{"formula": "YAl", "case": "(001)-oriented film, ca. 11 Å thick, outermost aluminum exchanged for indium", "xc": "HSE", "D(E) averaged from about 0.2 eV below to about 0.2 eV above EF [states/eV per atom]": 0.606}
{"formula": "orthorhombic ordered Cs0.5Rb0.5PbBi", "sg": "Imm2, #44", "case": "(010) face, thickness t = 7.0 Å", "xc": "N12", "remark": "doubtful: it includes the strain energy of another functional's geometry", "surface energy [J/m²]": 0.12}
{"formula": "NiCu", "case": "(001) film, about 12 Å thick, with Ag for the outermost Cu", "xc": "HSE", "net magnetic moment μ [μB per atom]": 0.41}
{"formula": "rhombohedral In2Te3", "sg": "R-3c, #167", "case": "(10-11) face, thickness t = 12.2 Å", "xc": "vdW-DF", "conduction band minimum below the vacuum level [eV]": 4.70}
{"formula": "tetragonal TaNb2Rh3", "sg": "P4/mmm, #123", "case": "hafnium substitutional on tantalum (HfTa), 1-in-4 replacement", "xc": "HSE", "D(E) averaged from about 0.4 eV below to about 0.4 eV above EF [states/eV per atom]": 0.655}
{"formula": "orthorhombic YRh2Bi2", "sg": "Pmmn, #59", "case": "(010) face, thickness t = 7.1 Å", "xc": "r²SCAN", "surface energy [J/m²]": 0.84}
{"formula": "cubic Sr2UNiO6", "sg": "Fm-3m, #225", "xc": "PBEsol+SOC", "maximum local spin moment [μ_B]": 1.413, "largest orbital moment magnitude on any atom [μ_B]": 0.182}
{"formula": "monoclinic ordered BiSbS0.5Te2.5", "sg": "Cm, #8", "case": "neutral sulfur-on-antimony antisite (SSb) (site 2 of 2), relative to the pure elements, supercell of 30 atoms", "xc": "MACE-MPA-0+D3(BJ) (machine-learned potential)", "formation enthalpy [eV]": 1.05}
{"formula": "YInSe2", "sg": "R3m", "case": "neutral O interstitial, 28-atom cell, from the pure elements", "xc": "MACE-MPA-0 (machine-learned potential)", "formation enthalpy [eV]": -2.55}
{"formula": "BaGdO3", "sg": "R-3c", "case": "neutral Gd vacancy, 30-atom cell", "xc": "GGA-PBEsol", "D(E) averaged from about 0.4 eV below to about 0.4 eV above EF [states/eV per atom]": 0.591, "near-EF spin polarization [%]": 87.82, "net magnetic moment of the simulation cell (spin only) [μ_B]": 26, "maximum local spin moment [μ_B]": 6.562}
{"formula": "monoclinic CsAlSe2", "sg": "C2/c, #15", "xc": "PBEsol+D3", "computed bandgap [eV]": 2.73}
{"formula": "monoclinic Sr4SbBr5", "sg": "C2/m, #12", "case": "neutral vacant bromine site (VBr) (site 3 of 3), relative to the pure elements, supercell of 30 atoms", "xc": "PBEsol+D3(BJ)", "remark": "doubtful: it includes the strain energy of another functional's geometry", "formation enthalpy [eV]": 5.56}
{"formula": "trigonal SnPtS2Te2", "sg": "P3m1, #156", "case": "arsenic substitutional on sulfur (AsS) (site 1 of 2), 1-in-8 replacement", "xc": "r²SCAN+D3(BJ)", "energy of substitution [eV]": 0.99}
{"formula": "MgZrO3", "sg": "R-3", "case": "(11-20) surface, 10.7 Å film", "xc": "r²SCAN", "conduction band minimum below the vacuum level [eV]": 2.62}
{"formula": "monoclinic Cd2ZnNAs", "sg": "P21/m, #11", "xc": "r²SCAN", "D(E) averaged from about 0.4 eV below to about 0.4 eV above EF [states/eV per atom]": 0.148}
{"formula": "Cd2HgZnSe4", "sg": "Amm2", "xc": "r²SCAN", "lattice parameter a [Å]": 4.252, "b lattice parameter [Å]": 8.537, "unit cell dimension c [Å]": 12.07}
{"formula": "tetragonal ScPd5S", "sg": "P4/mmm, #123", "case": "neutral vacant scandium site (VSc), simulation box of 28 atoms", "xc": "HSE", "D(E) averaged from about 0.4 eV below to about 0.4 eV above EF [states/eV per atom]": 0.319}
{"formula": "orthorhombic RuSb", "sg": "Pnma, #62", "case": "(010) face, thickness t = 3.8 Å", "xc": "r²SCAN", "work function Φ [eV]": 4.82}
{"formula": "monoclinic As2Se3", "sg": "P21/c, #14", "case": "gallium substitutional on arsenic (GaAs) (site 1 of 2), 1-in-16 replacement", "xc": "DFT-LDA", "remark": "doubtful: it includes the strain energy of another functional's geometry", "energy of substitution [eV]": -0.47}
{"formula": "orthorhombic LaRh2Zn5", "sg": "Immm, #71", "case": "indium substitutional on zinc (InZn) (9-fold site), 1-in-20 replacement", "xc": "r²SCAN+SOC", "remark": "doubtful: it includes the strain energy of another functional's geometry", "energy of substitution [eV]": -0.08}
{"formula": "triclinic ordered Mg0.125Zn0.875Se0.25Te0.75", "sg": "P1, #1", "case": "neutral tellurium interstitial (Te_i), relative to the pure elements, supercell of 32 atoms", "xc": "r²SCAN", "formation enthalpy [eV]": 2.28}
{"formula": "FePtNi2", "sg": "I4/mmm", "xc": "PET-OMat-S (machine-learned potential)", "heat of formation [eV per atom]": -0.15}
{"formula": "monoclinic Bi2In2GaSbSe9", "sg": "Cm, #8", "xc": "r²SCAN+D3(BJ)", "harmonic mean of the directional hole effective masses [m_e]": 0.402}
{"formula": "monoclinic Nb4CoRu3Al2", "sg": "C2, #5", "xc": "PET-OMat-S (machine-learned potential)", "GH [GPa]": 38.00, "Young's modulus E in the Hill approximation [GPa]": 106.8, "maximum zone-centre vibrational frequency of the computational cell [cm-1]": 390.8, "Poisson's ratio (Hill)": 0.405, "longitudinal sound speed in the polycrystalline material [km/s]": 5.417, "transverse acoustic velocity vT in polycrystalline form [km/s]": 2.164}
{"formula": "cubic RhNi3", "sg": "Pm-3m, #221", "case": "(111) face, thickness t = 6.2 Å", "xc": "r²SCAN", "D(E) averaged from about 0.2 eV below to about 0.2 eV above EF [states/eV per atom]": 0.969, "near-EF spin polarization [%]": -59.39, "maximum local spin moment [μ_B]": 1.036}
{"formula": "tetragonal Rh2AgGa2", "sg": "P4/mbm, #127", "case": "neutral vacant silver site (VAg), simulation box of 30 atoms", "xc": "HSE", "D(E) averaged from about 0.4 eV below to about 0.4 eV above EF [states/eV per atom]": 0.295}
{"formula": "La2IrAu3Al4", "sg": "P-4m2", "xc": "TM", "D(E) averaged from about 0.4 eV below to about 0.4 eV above EF [states/eV per atom]": 0.591}
{"formula": "orthorhombic Mn2VCo6Ge3", "sg": "Immm, #71", "xc": "rev-vdW-DF2", "D(E) averaged from about 0.4 eV below to about 0.4 eV above EF [states/eV per atom]": 0.660, "near-EF spin polarization [%]": 16.62, "maximum local spin moment [μ_B]": 3.157}
{"formula": "cubic Mg7Sc", "sg": "Fm-3m, #225", "case": "neutral magnesium interstitial (Mg_i), supercell size: 64 atoms, chemical potential limit: Sc-rich", "xc": "LAK", "remark": "doubtful: it includes the strain energy of another functional's geometry", "formation enthalpy [eV]": 1.52}
{"formula": "Mg4CdHgSe6", "sg": "P1", "xc": "HSE", "energy of mixing ΔE_mix (reference states: Mg2CdSe3 and Mg2HgSe3, both in space group Cc) [meV atom⁻¹]": 0.057}
{"formula": "tetragonal MnFe2Ni3", "sg": "P4/mmm, #123", "case": "gold substitutional on nickel (AuNi) (site 4 of 4), 8.33% Au doping", "xc": "r²SCAN", "D(E) averaged from about 0.4 eV below to about 0.4 eV above EF [states/eV per atom]": 0.528, "near-EF spin polarization [%]": -51.03, "net magnetic moment of the simulation cell (spin only) [μ_B]": 45.13, "maximum local spin moment [μ_B]": 3.674}
{"formula": "monoclinic Sr2CuGe2", "sg": "C2/m, #12", "xc": "r²SCAN", "volume per atom [Å3/atom]": 25.3}